Simulation summary

Task: estimate the HSE06-D3(BJ)//r2SCAN+rVV10 with a CCSD(T) cluster correction result for the etch step (*O)3SiF + HF(g) + H2O(g) → (*O)2SiF2 + *OH + H2O(g) (HF breaking the Si-O back bond, with H2O as the proton's relay) on α-cristobalite SiO2(101) surface with 4.9 NH2 groups per nm² (in-plane cell area of 1.63 nm²) (remark: not checked against measurements; a proton is already shared or passed in the adsorbed state; other bonds change too; the surface is metastable, as it has a lower form).
Answer: pre-reaction coadsorption energy of the two molecules (negative values indicate binding) -1.07 eV